Computed values

| Compound | Symmetry | System | Functional | Result |
|---|---|---|---|---|
| Pb2UO5 | C2/c | - | HSE06+D3 | formation enthalpy -2.16 eV atom⁻¹ |
| CsYSc4Zr2N8 | R-3m | - | r²SCAN | modulus of rigidity (G) 106 GPa; elastic modulus (E) 262 GPa |
| SrNb6O16 | Cm | - | r²SCAN | formation enthalpy -2.97 eV atom⁻¹ |
| Mg8Hg3MoTe12 | P1 | - | r²SCAN+rVV10 | modulus of rigidity (G) 11 GPa; elastic modulus (E) 29 GPa |
| Zr5O2 | C2/c | (100) surface plane | r²SCAN | surface energy per unit area 1.89 J m-2 |
| Ca6Mn5TiO18 | P21/c | - | r²SCAN+U | bulk modulus B 193 GPa |
| Si12B13O24N13 | P-6 | - | r²SCAN | magnetic moment per atom 0.00 μB per atom |
| Zn4Mo4O15(O2) | Cm | - | r²SCAN | V/N 12.9 Å^3/atom |
| V3Pd2C2 | R-3m | (0001) surface plane, sites: 2 | RPA, on RPBE's structures | ΔE_ads of CO at the RPA level -0.69 eV |
| MgNi8Pt19Ag8 | P-3m1 | - | r²SCAN | V/N 14.8 Å^3/atom |
| MoAs | P-6m2 | (11-22) surface plane | r²SCAN | surface energy per unit area 1.72 J m-2 |
| Al5C3N | P63/mmc | neutral nitrogen vacancy defect | r²SCAN | M_tot(with vacancy) − M_tot(pristine) 0.00 Bohr magnetons |